Compound & Case & Functional & Result \\
\hline
w-AlN & Al-site Au (Au_Al), q = +1, S = 3/2, approximately C_3v symmetry & r²SCAN on HSE06 geometries & total aluminum spin population 0.08 electrons; total gold spin population 0.81 electrons; total nitrogen spin population 2.11 electrons \\
sapphire (Al2O3) & Al-site Cr (Cr_Al), Q = -1, S = 2, ~C1 & PBEsol on HSE06 geometries & total aluminum spin population 0.06 electrons; total chromium spin population 3.55 electrons; total oxygen spin population 0.40 electrons \\